1. near-interface V_O–F complex for a-Al$_{2}$O$_{3}$ on SnO(001), 2.7 Å from interface 1 on the SnO side: HSE06+D3(BJ) (remark: one site in one model; includes a wider rearrangement of the stack; a lower state of another sort isn't counted; not checked against measurements) fluorine binding energy relative to the interstitial 5.5 Å inside SnO, with the Fermi level at the valence band maximum of SnO (positive if bound) 0.10 eV, binding energy (positive if bound) relative to interstitial F 5.5 Å into the SnO, Fermi level at mid-gap of SnO 0.34 eV, F trapping energy relative to the F interstitial 5.5 Å into SnO (positive = bound), E$_{F}$ = E$_{C}$ of SnO 0.45 eV